DFT results

compound & symmetry & system & theory & remark & result \\
\hline
Mo(NH2)Br adsorbed on Mo/N-terminated β-Mo2N(001) & - & - & optB88-vdW//rev-vdW-DF2 & the same calculation in rev-vdW-DF2 missed its lab check; the program warned about an electronic state & ΔE$_f$ [Mo(s), HBr(g), NH$_3$(g), H$_2$(g) reference] -2.41 eV \\
bis(1-dimethylamino-2-propoxo)nickel adsorbed on α-cristobalite SiO2(101) with 4.9 single silanols per nm² & - & molecular adsorbate, areal density 0.61 nm⁻² & r²SCAN+rVV10 & this method missed its lab check & E$_{ads}$ (negative for stable adsorption) -1.80 eV \\
H/Si(100)-(2×1) at 1 ML coverage (one H on each dimerized Si) & - & band of the umbrella of CH3 bonded to Al (2 modes per cell) at the reacting site after the step Si-H* + AlMe3 → Si-AlMe2* + CH4, slab model with a cell area of 1.2 nm² & rev-vdW-DF2 & not checked against measurements; the product may have lower forms & per-cell infrared absorption intensity for light polarized normal to the surface 4.7 km/mol \\
clean Mo(110) surface & - & reaction OctPO3H2 → C8H18O3P* + H* (by O-H scission; OctPO3H2 = octylphosphonic acid), surface cell area 1.54 nm², p = 10 Pa & transition-state theory on optB88-vdW//r²SCAN+rVV10 & r2SCAN+rVV10 missed its lab check on sticking probabilities; crowded by its periodic images & Arrhenius activation energy of the reaction from the adsorbed state at 250 °C 0.02 eV; log10(k/s⁻¹) from the adsorbed state at 250 °C 12.6; log10 of the reverse rate constant in s⁻¹ at 250 °C -3.5; log10 of the reaction probability per surface collision at 250 °C 0.0 \\
surface reaction SiCl$_3$N(CH$_3$)$_2$(a) → N(CH$_3$)$_2$(a) + SiCl$_3$(a) over Ni-terminated Ni$_2$Si(100) (δ phase, axes b < a < c) & - & - & r²SCAN+rVV10//rev-vdW-DF2 & not checked against measurements & reaction energy with each species adsorbed separately -0.44 eV \\
D022 niobium trialuminide & - & Strukturbericht D0_22 & r²SCAN with spin–orbit coupling + Boltzmann transport & the same calculation in r2SCAN missed its lab check & λ$_a$ at 295 K, electron mean free path from (ρλ)_a/ρ$_{ph}$,a 34.5 nm; electron mean free path in the c direction at 295 K, as the ρλ product over the electron-phonon resistivity 28.4 nm; current-weighted electron MFP along a at 295 K 45.0 nm; current-weighted electron mean free path along the c axis at 295 K 45.5 nm \\
gaseous HfCl3 & - & - & ωB97X-D3(BJ) & - & dipole moment μ 0.00 D \\
amorphous TiO$_2$ surface bearing 4.1 OH groups per nm² & - & inhibitor layer of bis(dimethylamino)dimethylsilane (bound by SiMe2(NMe2)2 + H* → SiC4H12N* + C2H7N), 1.46 nm² periodic slab model & optB88-vdW//r²SCAN+rVV10 & r2SCAN+rVV10 missed its lab check on layers' densities and losses; one patch of a glass that a learned potential made & differential reaction energy per molecule between coverages of 0 and 0.7 nm⁻² -1.54 eV; differential reaction energy per molecule between coverages of 0.7 and 1.4 nm⁻² -1.48 eV; differential reaction energy per molecule between coverages of 1.4 and 2 nm⁻² -1.20 eV; differential reaction energy per molecule between coverages of 2 and 2.7 nm⁻² -0.79 eV \\
an isolated pair of neutral Os and Au atoms & - & lowest electronic state found, spin-unrestricted & scalar-relativistic r²SCAN & - & ⟨S²⟩ value at R = 1.6 Å 3.77; ⟨S²⟩ value at R = 1.8 Å 3.79; ⟨S²⟩ value at R = 2 Å 8.78; ⟨S²⟩ value at R = 2.2 Å 8.78; ⟨S²⟩ value at R = 2.4 Å 8.78 \\
amorphous In-Ga-Zn oxide (In:Ga:Zn = 2:1:1) & - & In atom (neighbours O at 2.13, 2.16, 2.17, 2.17 and 2.26 Å; nearest metal Zn at 2.91 Å; 2.03 Å from the defect) at an O vacancy (charge +1; the missing O was bonded to 1 In and 2 Ga; nearest metals Ga at 1.8 Å, In at 2.0 Å, Ga at 2.2 Å, Zn at 3.4 Å and In at 3.6 Å) & r²SCAN & a learned potential made the glass; this form is never the stable one in HSE06 & N$_s$↑ − N$_s$↓ in the atom's PAW sphere 0.026 electrons; atomic p spin population (PAW sphere) 0.026 electrons; d-projected spin population within the atomic PAW sphere 0.011 electrons \\
amorphous HfO2 with 6.7 OH per nm² & - & tricarbonyl(1,3-cyclohexadiene)ruthenium adsorbed, 1.19 nm² cell & HSE06-D3(BJ)//r²SCAN+rVV10 & not checked against measurements; one patch of a glass that a learned potential made & adsorption energy for molecular (undissociated) adsorption, negative if favorable -1.26 eV \\
gas-phase dissociative ionization e⁻ + AlMe(NH3) → AlMe + NH3⁺ + 2 e⁻ & - & - & B2GP-PLYP-D3(BJ)//ωB97X-D3(BJ) & not checked against measurements & E$_{th}$ (thermochemical, 0 K) 10.45 eV \\
beta-trisilicon tetranitride & P6$_3$/m, No. 176 & boron-carbon pair (B$_\text{Si}$–C$_\text{Si}$), charge +1, spin 1, about Cs symmetry, nucleus: Si with 4 N at 1.73 to 1.75 Å, 3.15 Å from the atom with the most spin, mean of 2 alike & r²SCAN on HSE06 geometries & - & net unpaired spin inside the atomic Voronoi polyhedron 0.001 electrons \\
am-InGaZnO$_4$ & - & Ga atom (bonded to 4 O; 3.67 Å from the defect) at interstitial H (charge -1; as a hydroxyl; nearest metals Zn at 2.4 Å, Zn at 2.5 Å, In at 2.6 Å, Zn at 3.0 Å and Ga at 3.4 Å) & r²SCAN & such values missed their lab check; a learned potential made the glass; metals trap two of the electrons, and in HSE06 such forms are almost never as stable as charge +1 & ⁷¹Ga quadrupole coupling C_Q (eQV_zz/h) -17.2 MHz; η$_Q$ 0.08 \\
Ge(110), with one H on each top Ge atom & - & etch step (*Ge)GeF3 + HF(g) + NH3(g) → *GeH + GeF4(g) + NH3(g) (HF breaking the last Ge-Ge back bond, with NH3 as the proton's relay; once the site has reacted with 2 HF), 1.36 nm² cell & r²SCAN+rVV10 & the saddle covers only a later part of the step & lower limit of the imaginary vibrational frequency at the transition state 876 cm-1 \\
gaseous VOBr⁻ & - & quartet, anion of: bromooxovanadium & PBE0-D3(BJ)//ωB97X-D3(BJ) & the doublet is spin-contaminated, so the true gap may differ much & electronic spin-state splitting E$_{doublet}$ − E$_{quartet}$ 0.60 eV \\
gas-phase reaction Ti(NMe2)3(Me-amd) → Ti(NMe2)3 + Me-amd & - & Me-amd: N,N'-dimethylacetamidinato & PBE0-D3(BJ) & - & minimum Ti-N distance to the leaving ligand in the reactant 2.073 angstrom; maximum Ti–N bond distance to the dissociating ligand in the undissociated reactant 2.217 angstrom; overall Wiberg-Mayer bond order between the leaving ligand and the rest of the complex 0.86; Q$_{Bader}$(L), L = leaving ligand, reactant geometry -0.62 e; D$_e$ (frozen fragment geometries) 454 kJ mol⁻¹ \\
reaction GeBr$_2$I$_2$(g) + e⁻ → GeBr$_2$I⁺(g) + I⁻(g) + e⁻ & - & - & ωB97M-V//ωB97X-D3(BJ) & not checked against measurements & E$_{th}$ (thermochemical, 0 K) 7.29 eV \\
bare Ru(0001) & - & surface Ru atom (bonded to 9 Ru, and to O of the adsorbate; 0.1 Å above the adsorbate-free surface's top heavy atom; one of 3 alike) beside reacted N2O (split into N2 (on Ru) and O (on Ru)), coverage 0.99 per nm² & r²SCAN on r²SCAN+rVV10 geometries & other products may be lower & atoms-in-molecules (AIM) charge on Ru in the ground state 0.21 e; final-state Bader charge of Ru, including the core-hole charge -0.09 e \\
gas-phase dissociative ionization e⁻ + InMe(hfac) → InMe + hfac⁺ (rearranged) + 2 e⁻ & - & hfac: hexafluoroacetylacetonato & r²SCAN-D4//ωB97X-D3(BJ) & not checked against measurements & E$_{th}$ (thermochemical, 0 K) 12.97 eV \\
the gas-phase ligand exchange Pt(MeCp)(CH3)3 + Al(CH3)3 → Pt(CH3)4 + Al(MeCp)(CH3)2 & - & - & ωB97X-D3(BJ) & - & entropy change at 298 K and 1 bar from the separated reactants to the singlet activated complex of step 1 of 2 -209.5 J/(mol K); zero-point part of the activation enthalpy with respect to the separated reactants in step 1 of the 2-step singlet mechanism 8.1 kJ mol⁻¹ \\
F⁻-induced Si–Ge bond scission in the SiGe model cluster SiH(OH)$_2$-GeH$_3$ in water & - & 3 additional explicit water molecules, 1 M etchant, associative mechanism & ωB97M-V/SMD//B3LYP-D4 & this method missed its lab check & E$_{el}$(reactant complex) − E$_{el}$(separated reactants) -56.4 kJ mol⁻¹; ΔE$_{elec}$ of TS1 (Si-F formation) vs. separated reactants -34.8 kJ mol⁻¹; ΔE$_{elec}$ of the first intermediate (adduct) vs. separated reactants -48.3 kJ mol⁻¹; electronic energy of the second saddle point (Si-Ge breaking) relative to the separated-reactant asymptote -43.3 kJ mol⁻¹; E$_{elec}$ rel. to isolated reactants (2nd intermediate, bond broken, new group on centre) -64.3 kJ mol⁻¹; electronic energy of the third saddle point (H transfer) relative to the separated-reactant limit -44.5 kJ mol⁻¹ \\
wurtzite zinc monoxide & - & tantalum at the zinc position (Ta$_\text{Zn}$), charge state +3 & r²SCAN & - & Bader charge of one Zn atom 5.4 Å from the defect center 1.23 e \\
rhodium aluminide & Pm$\bar{3}$m, No. 221 & suspended (110)-oriented film, 0.63 nm in thickness,, 3 atomic planes, ordered array of 8 Cl adatoms per nm² on the upper surface, at 300 K, current flow in the [001] direction & RPBE on rescaled r²SCAN geometries & not checked against measurements; the adsorbed atoms are so close that they probably repel and overlap & ballistic Landauer conductance per width 5.57 G₀/nm; specific ballistic conductance G$_b$/A 0.674 ×10¹⁵ S/m²; ballistic G/A as a fraction of the bulk value 1.41; CRTA conductivity divided by the bulk value at identical τ 1.07; ballistic conductance ratio G/G$_{clean}$ (same crystallographic direction) 0.848 \\
reaction SiH4* + Cl* → SiH3* + HCl* on Si-terminated C54-TiSi2(111) precovered with 10.3 Cl per nm² & - & periodic surface cell of 1.36 square nanometres & harmonic transition-state theory on RPBE//rev-vdW-DF2 & the surface itself rearranges; the layer rearranges into a lower form than its reference; an adsorbed state may be short-lived; the layer has a lower arrangement that the search missed; the layer rearranges into a higher form than its reference, and a lower one may exist; may include a further rebuilding of the surface; a lower path may have been missed; only an estimate, as no saddle converged & lg(k$_{rev}$/s⁻¹) at 300 °C, site-normalised, unit coverages -3.9 \\
gaseous MoO2(NH2)2 & - & name: diamidodioxomolybdenum & B2GP-PLYP-D3(BJ)//ωB97X-D3(BJ) & not checked against measurements & adiabatic ionization energy (AIE) 9.44 eV; EA_ad 0.86 eV; vertical electron detachment energy of the anion 1.86 eV \\
reaction (EtCp)* → cyclo[C(CHCH3)CHCHCHCH]* + H* on Si-terminated NiSi2(111) & - & - & optB88-vdW//rev-vdW-DF2 & not checked against measurements & reaction energy with each species adsorbed separately -0.33 eV \\
α-aluminum(III) oxide & - & beryllium at the aluminum position (Be$_\text{Al}$), growth conditions chosen to minimise the dopant's formation energy, chemical potentials of -4.98 eV (Be) and -6.62 eV (Al) referenced to the elements & r²SCAN with HSE06 band edges + a polaron self-interaction correction & not checked against measurements & ΔE$_f$(q = 0) with the Fermi energy at the VBM 2.20 eV \\
F⁻ production by DEA to gas-phase NbF$_4$ with NbF$_3$ as the neutral fragment & - & - & CCSD(T)//ωB97X-D3(BJ) & not checked against measurements; a ground state's spin is unsure & E$_{th}$ (thermochemical, 0 K) 2.36 eV \\
C-type yttrium sesquioxide & - & platinum at the yttrium position (Pt$_\text{Y}$), Wyckoff position 24d, coordinated by 6 O at an average distance of 2.28 Å & r²SCAN with HSE06 band edges & a charge may not be stable; such peaks were too low in GaN & PL peak position for radiative electron capture by the 0 charge state 1.66 eV \\
w-GaP with a 180° domain wall on (31$\bar{4}$0) & - & IDB* domain wall, kink-to-kink distance 3½ cells, elementary step carried by the kinks already present & r²SCAN+rVV10 & not checked against measurements & areal energy density of the domain wall 299.3 mJ/m²; Peierls barrier of the domain wall per unit area 143.9 mJ/m²; zero-barrier field for rigid domain-wall motion at 0 K 33 MV/cm; polarization change from one side of the DW to the other 189.3 μC/cm² \\
B_Al defect 4.7 Å below the Al(111) surface & - & optimized geometry has B off its nominal site & RPBE on rescaled rev-vdW-DF2 geometries & the same calculation in rev-vdW-DF2 missed its lab check on pure metals & B-on-Al defect formation energy E$_f$ (chemical potentials: gas-phase BH$_3$ − 3/2 H$_2$ for B, elemental solid for Al) 0.98 eV \\